First-principles data

Calculations on NbMnNi2 (space group I4/mmm) with MACE-MPA-0 (machine-learned potential) yield a C44 of 109.5 GPa, a polycrystalline Poisson's ratio ν (Hill average) of 0.301, a longitudinal wave speed cL in a polycrystal of 5.446 km/s, a transverse acoustic velocity vT in polycrystalline form of 2.907 km/s and a Debye temperature (elastic) of 411.9 K. Calculations on trigonal RuGe4 (space group P3121) with PET-OMat-S (machine-learned potential) yield a C44 of 54.42 GPa, a polycrystalline Poisson's ratio ν (Hill average) of 0.291, a longitudinal wave speed cL in a polycrystal of 4.723 km/s, a transverse acoustic velocity vT in polycrystalline form of 2.565 km/s and a Debye temperature (elastic) of 326.0 K. With PET-OMat-S (machine-learned potential), we obtain for hexagonal GaPt2 (space group P63/mmc) a C44 of 33.09 GPa, a polycrystalline Poisson's ratio ν (Hill average) of 0.429, a longitudinal wave speed cL in a polycrystal of 3.763 km/s, a transverse acoustic velocity vT in polycrystalline form of 1.329 km/s and a Debye temperature (elastic) of 180.8 K. Calculations on tetragonal CoPbS2 (space group P4/nmm) with PET-OMat-S (machine-learned potential) yield a C44 of 4.85 GPa and a polycrystalline Poisson's ratio ν (Hill average) of 0.382. Calculations on cubic AlAgNiTa (space group F-43m) with HSE12 yield a C44 of 87.86 GPa and a polycrystalline Poisson's ratio ν (Hill average) of 0.372. Calculations on tetragonal Ni4Pd3Fe (space group I4/mmm) with EAM (force field) yield a C44 of 79.35 GPa, a polycrystalline Poisson's ratio ν (Hill average) of 0.354, a longitudinal wave speed cL in a polycrystal of 4.628 km/s, a transverse acoustic velocity vT in polycrystalline form of 2.198 km/s and a Debye temperature (elastic) of 315.6 K. Calculations on tetragonal SiGe (space group I-4) (on the lattice of SiSn) with PET-OMAD-S (machine-learned potential) yield a C44 of 38.90 GPa, a polycrystalline Poisson's ratio ν (Hill average) of -0.009, a longitudinal wave speed cL in a polycrystal of 4.734 km/s, a transverse acoustic velocity vT in polycrystalline form of 3.362 km/s and a Debye temperature (elastic) of 363.7 K. With MACE-MPA-0 (machine-learned potential), we obtain for rhombohedral Al2MnGeO6 (space group R3) a C44 of 77.81 GPa, a polycrystalline Poisson's ratio ν (Hill average) of 0.302, a longitudinal wave speed cL in a polycrystal of 8.300 km/s, a transverse acoustic velocity vT in polycrystalline form of 4.417 km/s and a Debye temperature (elastic) of 686.1 K. With r2SCAN, we obtain for trigonal BiTlKH (space group P3m1) (on the lattice of KInBiH) a C44 of 11.24 GPa, a polycrystalline Poisson's ratio ν (Hill average) of 0.274, a longitudinal wave speed cL in a polycrystal of 2.349 km/s, a transverse acoustic velocity vT in polycrystalline form of 1.311 km/s and a Debye temperature (elastic) of 141.0 K. With MACE-MPA-0 (machine-learned potential), we obtain for LiGeBiS3 (space group P3m1) a C44 of 15.45 GPa and a polycrystalline Poisson's ratio ν (Hill average) of 0.326. Calculations on trigonal Mo2CrNbC2N2 (space group P-3m1) with MACE-MPA-0 (machine-learned potential) yield a C44 of 128.7 GPa, a polycrystalline Poisson's ratio ν (Hill average) of 0.321, a longitudinal wave speed cL in a polycrystal of 8.550 km/s, a transverse acoustic velocity vT in polycrystalline form of 4.391 km/s and a Debye temperature (elastic) of 678.6 K. Calculations on Hg2CrAl3O8 (space group R-3m) with PET-OMat-S (machine-learned potential) yield a C44 of 41.17 GPa, a polycrystalline Poisson's ratio ν (Hill average) of 0.354, a longitudinal wave speed cL in a polycrystal of 5.702 km/s, a transverse acoustic velocity vT in polycrystalline form of 2.710 km/s and a Debye temperature (elastic) of 402.7 K.